{"formula": "rubidium chloride", "sg": "P6_3/mmc", "xc": "r²SCAN", "ΔH_f [eV per atom]": -2.2, "measured": "RbCl (Fm-3m): formation enthalpy -435.4 kJ/mol (298 K)"}
{"formula": "Ir2SbAsSe2", "sg": "P21", "xc": "MACE-MPA-0 (machine-learned potential)", "V/N [A^3/atom]": 19}